Simulation summary

Q: What does DFT (r2SCAN) give for the (10-10) surface of Hf2S [P63/mmc]?
A: The specific surface energy is 1.18 J/m².

Q: What does DFT-PBE give for the (10-11) facet of WC-type MoP?
A: The specific surface energy is 1.94 J/m².